* 2H-aluminum nitride, Sc atom occupying an Al lattice site neighboring a Ti atom occupying an Al lattice site, in its lowest form at each charge: DD-r2SCAN (remark: its two charges lie on unlike sites or axes; not checked against measurements) transition level above valence band (0/-1) 5.28 eV, pressure coefficient of the transition level's height above the valence band (0/-1) 14 meV/GPa, pressure coefficient of the transition level's depth below the conduction band (0/-1) 30 meV/GPa
* Al(CH3CH(CH2)CH3)2Cl adsorbate on the Al-terminated ZrAl3(110) surface (D0₂₃ structure): rev-vdW-DF2 (remark: this method missed its lab check on binding energies; some starts fell apart, so it may be short-lived) harmonic free energy of adsorption at 10 Pa (200 °C) -0.17 eV, harmonic free energy of adsorption at 10 Pa (300 °C) 0.13 eV, harmonic free energy of adsorption at 10 Pa (400 °C) 0.43 eV